DFT results

We ran HSE06 hybrid DFT on a neutral vacancy on the Al sublattice (site 2 of 4) in Al4RuTaTi2 in #25 (simulation box of 32 atoms) and found that its density of states within about 0.4 eV of the Fermi level is 0.560 states/eV per atom. When Ga2Au in #139 ((001) biaxial strain, ε_∥ = -1%) is calculated with r²SCAN+D3(BJ), the density of states within about 0.4 eV of the Fermi level is 0.273 states/eV per atom. When a neutral vacancy on the Bi sublattice in BiMoTi2 in #123 (simulation box of 32 atoms) is calculated with DFT-LDA, the density of states within about 0.4 eV of the Fermi level is 0.766 states/eV per atom. When a neutral Sr antisite on the Zr site in AlZrSr2O6 in #225 (simulation box of 40 atoms) is calculated with TASK, the density of states within about 0.4 eV of the Fermi level is 0.636 states/eV per atom. We ran HSE06 hybrid DFT on GaMn8Ti3 in #156 (remark: doubtful: the cell's symmetry or starting geometry may have kept it from a lower structure) and found that its density of states within about 0.4 eV of the Fermi level is 0.670 states/eV per atom. When Zr substituting for Ta (next to 12 Co and 4 Ta) in Ta3NbCo8 in P-4m2 (1 in 6) is calculated with MS-B86bl, the density of states within about 0.4 eV of the Fermi level is 1.077 states/eV per atom, the spin polarisation near the Fermi level is 4.05 %, the net spin moment of the cell is 21.62 μB and the largest spin moment on one atom is 1.306 μB. We ran r²SCAN-L on Zn6CuHf2 in #164 and found that its density of states within about 0.4 eV of the Fermi level is 0.601 states/eV per atom. When a neutral vacancy on the C sublattice (next to 1 Mo and 3 Si) in MoW2SiC4 in #156 (simulation box of 32 atoms) is calculated with HISS+SOC, the density of states within about 0.4 eV of the Fermi level is 0.325 states/eV per atom.